KMgNiIO6 [P312]
functional: r²SCAN
nearest-neighbour bond length d(I–O): 1.90 angstrom
nearest-neighbour bond length d(Mg–O): 2.08 angstrom
nearest-neighbour bond length d(Ni–O): 2.08 angstrom
nearest-neighbour bond length d(K–O): 2.85 angstrom

LaNiSb [P-6m2]
functional: r²SCAN
nearest-neighbour bond length d(Ni–Sb): 2.53 angstrom
nearest-neighbour bond length d(La–Sb): 3.32 angstrom

Sc3Hf4Zr2 [P-1]
functional: r²SCAN
nearest-neighbour bond length d(Hf–Zr): 2.87 angstrom
nearest-neighbour bond length d(Sc–Hf): 2.88 angstrom
closest Hf–Hf contact distance: 2.91 angstrom
closest Zr–Zr contact distance: 2.93 angstrom
closest Sc–Sc contact distance: 3.11 angstrom

C15H14BrN3O2S [P-1]
functional: r²SCAN+rVV10
nearest-neighbour bond length d(C–S): 1.69 angstrom
nearest-neighbour bond length d(C–Br): 1.90 angstrom